CsAgPo [P4/nmm], +1% biaxial strain in the (001) plane
functional: r2SCAN meta-GGA
computed smallest direct gap: 0.860 eV

Mn$_2$Fe$_2$PdPt [P2/m]
functional: GGA-PBEsol
remark: not the ground state
bulk modulus: 163 GPa